Computed values

Compound; Symmetry; System; Method; Remark; Work function Φ [eV]
Cr1 N5 Nb4(100) surface; I4/m; t_film = 10.3 Å; DFT-r2SCAN; doubtful; 3.06
Y2PtAg; P4/mmm; (110) surface, 7.4 Å film; SCAN+rVV10; -; 3.34
SrRuSb2; P4/nmm; (100) surface, 8.7 Å film; DFT-r2SCAN; -; 3.88
Ge2 Sn1 Te4(110) surface; C2/m; t_film = 15.5 Å; r²SCAN+SOC; -; 4.87